DFT results

Si1−xGex (x = 0.5)/Si1−xSnx (x = 0.0625) heterojunction, coherently strained to (001)-oriented Si0.5Ge0.5
functional: HSE06 + spin-orbit coupling
electron barrier from the first layer into the second: -0.302 eV
hole barrier from the first layer into the second: 0.193 eV
calculated first layer's gap: 0.968 eV
calculated second layer's gap: 0.859 eV

InAs(100) covered by Ru2Si
functional: DFT-r2SCAN
interface energy: 1.23 J/m²